| Compound | Case | Functional | Remark | Result |
|---|---|---|---|---|
| Cd-doped Si3Ge (P-4m2, 2.08% of Si sites substituted, 7.5×10²⁰ cm⁻³) | ordered alloy, periodic array of neutral dopants, site beside 2 Si and 2 Ge, at the undoped r2SCAN lattice, site symmetry mm2, no spin-orbit coupling | LAK on r2SCAN geometries | not checked against measurements; another form is close in energy, and other methods may prefer it; its carriers are neither clearly free nor bound; the valence band edge is ill-defined | shift on doping of the fourth-lowest level into which the valence band edge splits (minority spin) 0.634 eV; spectral weight of the fourth-lowest level into which the valence band edge splits (minority spin) 24 % |
| nitrogen-doped 4H-SiC (P6_3mc) with [N_Si] = 3.8×10²⁰ cm⁻³ (0.781% of that sublattice) | periodic array of neutral dopants, site beside 4 C (quasi-cubic), at the undoped r2SCAN lattice, site symmetry m, no spin-orbit coupling | TASK on r2SCAN geometries | not checked against measurements; another form is close in energy, and other methods may prefer it | shift on doping of the fourth-lowest level into which the valence band edge splits (minority spin) 0.471 eV; spectral weight of the fourth-lowest level into which the valence band edge splits (minority spin) 13 % |
| Ge-site-doped SiGe (F-43m) with 7.3×10²⁰ O atoms per cm³ (3.12% of that sublattice) | ordered alloy, periodic array of neutral dopants, at the undoped r2SCAN lattice, site symmetry mm2, no spin-orbit coupling | r2SCAN | not checked against measurements | shift on doping of the fourth-lowest level into which the valence band edge splits 0.657 eV; spectral weight of the fourth-lowest level into which the valence band edge splits 14 % |